Simulation summary

CH<sub>3</sub>OH on O/Mo(110) at an O precoverage of 8.0 atoms/nm², in-plane cell area 1.12 nm² by rev-vdW-DF2 → closest O(ads)–Mo(surf) contact 2.24 Å, internal C-H bond length of the adsorbate 1.10 Å, internal C-O bond length of the adsorbate 1.45 Å, internal O-H bond length of the adsorbate 0.98 Å